First-principles data

When Pt3Te2 in C2/m is calculated with r2SCAN+D4, the bulk modulus is 56 GPa.